DFT results

At the r2SCAN level, MgCuSe2 (#156) shows a density of states at the Fermi level of 0.594 states/eV per atom and an average electron speed at the Fermi level of 3.266 10⁵ m/s.
At the r2SCAN level, TiTa (Cmmm) (-0.5% biaxial strain in the (010) plane) shows a density of states at the Fermi level of 1.701 states/eV per atom, an average electron speed at the Fermi level of 3.601 10⁵ m/s, a strain energy of 0.542 meV/atom and an average in-plane normal stress (+ tensile, − compressive) of -0.980 GPa.
Experiment gives CePd2Si2 (I4/mmm) an ordered moment of 0.7 μB (for Ce). According to LAK, CePd2Si2 (#139) has a density of states at the Fermi level of 1.265 states/eV per atom, a spin polarization near the Fermi level of 62.62 % and a maximum spin magnetic moment on a single atom of 0.761 Bohr magnetons.
According to PBEsol, HfFeSe (#216) (+1.2% uniaxial strain parallel to [111]) has a density of states at the Fermi level of 0.101 states/eV per atom, a strain energy of 1.184 meV/atom and an axial stress under uniaxial loading (tensile positive) of 2.059 GPa.